According to PBE0-D3(BJ) on r2SCAN+rVV10 geometries, the reaction Ge-S + H2 → Ge-H + H-S of one molecule with one Ge-S bond in GeS₂ in non-crystalline form (mean over 3 typical bonds) (remark: barely checked against measurements; a learned potential made the glass; probably about 0.2 eV too low, to judge by coupled cluster on molecules) has a barrier height ΔE‡ relative to the infinitely separated molecule and glass of 2.06 eV and an activation energy Ea from the lowest-energy pre-reaction state at the bond of 2.06 eV. At the r2SCAN+rVV10 level, the etch step (*O)3SiF + HCl(g) → (*O)2SiClF + *OH (HCl breaking the Si-O back bond) on α-cristobalite SiO₂(101) at 4.9 NH₂/nm² (1.63 nm² cell) (remark: this method missed its lab check on barriers; the surface is metastable, as it has a lower form) shows an energy of the transition state with respect to the infinitely separated reactants of 1.03 eV and a reverse barrier height of 0.41 eV. According to rev-vdW-DF2 on r2SCAN+rVV10 geometries, the reaction Ge-Ge + H2O → Ge-OH + H-Ge of one molecule with one Ge-Ge bond in GeSe in non-crystalline form (at one 2.47 Å bond picked as typical, with the attacked Ge bonded to 2 Se and 2 Ge, and the leaving Ge to 2 Se and 2 Ge at angles of 91°, 102° and 151° to the bond) (remark: barely checked against measurements; a learned potential made the glass; probably about 0.2 eV too low, to judge by coupled cluster on molecules) has a barrier height ΔE‡ relative to the infinitely separated molecule and glass of 1.89 eV and an activation energy Ea from the lowest-energy pre-reaction state at the bond of 2.41 eV. At the HSE06-D3(BJ)//r2SCAN+rVV10 level, the etch step (*Si)2(*SiH)Si• + Cl2(g) → (*Si)2(*SiH)SiCl + Cl(g) (the dangling bond taking Cl from Cl2) on Si(100)-(2×1), with one H on each dimer atom (1.18 nm² cell) (remark: this method missed its lab check on barriers; its electronic state is in doubt; semilocal DFT tends to lower or remove radicals' barriers; without the halogen atom's spin-orbit coupling) shows an energy of the transition state with respect to the infinitely separated reactants of -0.08 eV.